First-principles data

O vacancy in the near-interface region of a SiO$_2$/Si$_3$N$_4$ heterostructure, 5.1 Å from interface 1 in a-SiO$_2$, coordinated by 2 Si
functional: hybrid DFT (HSE06)
remark: one site in one model; includes a wider rearrangement of the stack; not converged with the cell's size; this method missed its lab check
E(+2/0) − E$_V$, with E$_V$ of amorphous Si$_3$N$_4$: 1.01 eV
separation between the amorphous Si$_3$N$_4$ conduction-band edge and the +2/0 trap level, E$_C$ − E$_t$: 3.44 eV
E(+2/0) − E$_V$, with E$_V$ of amorphous SiO$_2$: 3.40 eV
separation between the amorphous SiO$_2$ conduction-band edge and the +2/0 trap level, E$_C$ − E$_t$: 4.07 eV

Ga$_3$Pd$_5$ (Pbam), crystal structure from r2SCAN, cell edges c, a, b in order of increasing length
functional: LAK
specific Sharvin conductance, (001) plane: 0.474 ×10¹⁵ S/m²
specific Sharvin conductance, (100) plane: 0.408 ×10¹⁵ S/m²
specific Sharvin conductance, (010) plane: 0.395 ×10¹⁵ S/m²
specific Sharvin conductance, (110) plane: 0.397 ×10¹⁵ S/m²
specific Sharvin conductance, (101) plane: 0.456 ×10¹⁵ S/m²
specific Sharvin conductance, (011) plane: 0.473 ×10¹⁵ S/m²

gallium(III) nitride, (Al$_{\mathrm{Ga}}$ + V$_{\mathrm{Ga}}$) complex, charge -1, spin 1, about C1 symmetry, nucleus: Ga with 4 N at 1.93 to 1.98 Å, 1.93 Å from the atom with the most spin
functional: r2SCAN on HSE06 geometries
remark: the isotropic part lacks core polarization; in a test radical the isotropic part was over 25% off the all-electron value
isotropic hf interaction constant a of ⁶⁹Ga: -47.5 MHz
axial hyperfine coupling constant b of ⁶⁹Ga (with A∥ = a + 2b): 0.46 MHz

CF$_4$(ads) on Ru(0001)
functional: rev-vdW-DF2
ΔZPE_ads: 0.02 eV
adsorbate net charge from Bader charge analysis: -0.05 e
work function change upon adsorption at one adsorbate per 1.02 nm²: -0.09 eV
highest adsorbate normal-mode frequency (harmonic approximation): 1189 cm-1

tetragonal (P42/nmc) ZrO$_2$:Y with Y at a cation-site fraction of 6.25% and compensating V_O at an O-site fraction of 1.56%, zero stress, one Zr$_{30}$Y$_2$O$_{63}$ special quasirandom structure (SQS)
functional: r2SCAN+rVV10
⟨Z*⟩ of Y: 3.99 e
⟨Z*⟩ of Zr: 5.42 e
⟨Z*⟩ of O: -2.71 e

hydrogenated amorphous SiCN with 21 atomic percent hydrogen (simulated as Si$_{46}$N$_{32}$C$_{26}$H$_{28}$), one N2 molecule
functional: transition-state theory on rev-vdW-DF2 on r2SCAN+rVV10 geometries
remark: not checked against measurements; the glass is a bond-switching model; for the intact gas, which may also react with the glass; may be too low, as a cell with no path isn't counted; uncertain by an order of magnitude or more; a real film may be far more permeable; in some cells the gas only turns or shifts at the saddle, or the gas is partly an ion, which semilocal DFT favours, or the top is approximate, as no saddle converged
median log10 gas permeability over 4 cells (mol·m⁻¹·s⁻¹·Pa⁻¹, dilute limit, 25 °C): -52.7
median log10 gas permeability over 4 cells (mol·m⁻¹·s⁻¹·Pa⁻¹, dilute limit, 200 °C): -38.9
median log10 gas permeability over 4 cells (mol·m⁻¹·s⁻¹·Pa⁻¹, dilute limit, 400 °C): -31.9

β-Si3N4(0001) with 6.0 OH and 6.0 NH per nm², carrying the product of O-H* + Ru(EtCp)2 → O-Ru(EtCp)* + EtCpH, reaction Ru(EtCp)* + H2 → RuH(EtCp)* + H* (with that H on an atom that held the fragment), in-plane cell area 1.50 nm²
functional: HSE06-D3(BJ)//r2SCAN+rVV10
remark: not checked against measurements; the slab has a lower form
apparent barrier (transition state vs. separated reactants): 0.54 eV
energy of the adsorbed products relative to the separated reactants: -0.14 eV

gaseous In(allyl)
functional: ωB97M-V//PBE0-D3(BJ)
spin multiplicity 2S+1 of the electronic ground state: 1

gas-phase EI fragmentation ZrCl$_3$(OAc) + e⁻ → [ZrCl$_2$(OAc)]⁺ + Cl + 2e⁻
functional: ωB97M-V//ωB97X-D3(BJ)
remark: not checked against measurements
thermodynamic threshold energy at 0 K: 11.44 eV

surface reaction WOCl$_4$* + H* → WOCl$_3$* + HCl* on the Si-terminated (112) surface of tetragonal WSi$_2$
functional: harmonic transition-state theory on RPBE//rev-vdW-DF2
remark: the saddle is only one stage's, and another may be higher; a lower path, on which other bonds change too, may exist; the barrier may be far too high, as the path may not begin at the reactant's lowest pose; DFT didn't follow the whole path
common logarithm of the rate constant of the forward reaction in s⁻¹ per site, at 200 °C and unit coverages: -7.9
common logarithm of the rate constant of the forward reaction in s⁻¹ per site, at 300 °C and unit coverages: -4.2
common logarithm of the rate constant of the forward reaction in s⁻¹ per site, at 400 °C and unit coverages: -1.6

Ge-substituted Hf$_{0.5}$Zr$_{0.5}$O$_2$ with the tetragonal P42/nmc structure and an Ge cation fraction of 6.25%, lattice-matched to the polar phase's (111) plane under +2% biaxial strain, own minimum-energy orientation, cation disorder from a single Hf$_{15}$Zr$_{15}$Ge$_2$O$_{64}$ SQS
functional: r2SCAN+rVV10
remark: this method missed its lab check; the tetragonal cell is distorted, and is tetragonal only on average
mean static dielectric constant at fixed strain: 31.1
static permittivity normal to the film at fixed strain, with its fourfold axis at about 55° to the film's normal: 27.5
lowest principal low-frequency permittivity at constant strain, electronic plus ionic: 19.5
intermediate principal static κ at fixed strain: 31.5
largest principal static dielectric constant at fixed strain: 42.4

CoSi2 (Fm-3m), fluorite-type structure, under a constant hydrostatic tension of 2 GPa, in tension along [111], other stresses relaxed, stress and strain counted from the hydrostatic state
functional: DFT (r2SCAN)
remark: the structure may change to another form before the highest stress
relative change in volume ΔV/V$_0$ under 9.4% tensile strain: 3.3 %
relative change in volume ΔV/V$_0$ under 10% tensile strain: 3.5 %
relative change in volume ΔV/V$_0$ under 12.5% tensile strain: 4.8 %
relative change in volume ΔV/V$_0$ under 15% tensile strain: 6.3 %
relative change in volume ΔV/V$_0$ under 17.5% tensile strain: 7.8 %
relative change in volume ΔV/V$_0$ under 20% tensile strain: 9.3 %